Computed values

monoclinic hafnia (space group P2₁/c), pair made of N in an interstitial position and a substitutional Ti impurity at the Hf site, charge 0, spin 1/2, about C1 symmetry, nucleus: Hf with 6 O at 2.03 to 2.25 Å and 1 N at 2.24 Å, 2.24 Å from the atom with the most spin / r2SCAN on HSE06 geometries (remark: hardly checked against measurements for such a metal; this charge is never the stable one; the isotropic part lacks core polarization) / ¹⁷⁷Hf Fermi contact hyperfine interaction: 15.0 MHz / ¹⁷⁷Hf dipolar HFC A_dip (A∥ = A_iso + 2A_dip): 2.10 MHz